AgBS2 (I-42d, #122) was studied in HSE06, where its computed E_gap equals 3.0 eV.